bare TiN (100) substrate, Cl atom (in Cl3Si; bonded to Si, and to Ti of the surface; one of 2 alike) of the adsorbed product of the step SiCl3* → SiCl2* + Cl* (earlier: Si2Cl6 dissociates at its bond to SiCl3; SiCl3 = trichlorosilyl), adsorbed at a surface density of 0.86 × 10¹⁴ per cm² | r2SCAN ΔSCF on r2SCAN+rVV10 geometries (remark: its lab check passed, but had no case like this; the program warned about the relaxation's electronic state; the product may have lower forms) | Cl 2p3/2 core-level binding energy (CLBE, Fermi-level reference, aligned to one measured peak): 199.81 eV
OH/H-terminated Si(100)-(2×1) (one of each per dimer, all OH on the same side of the dimer row), Cl atom (bonded to In; one of 3 alike) of intact adsorbed InCl3, adsorbed at a surface density of 0.85 × 10¹⁴ per cm² | r2SCAN ΔSCF on r2SCAN+rVV10 geometries (remark: its lab check passed, but had no case like this; the surface is metastable, as it has a lower form; less sure, as electrons probably drifted into a level that the hole pulls down) | E_B(Cl 2p3/2) (adsorbate-free surface E_vac = 0, calibrated to one experimental line): 203.71 eV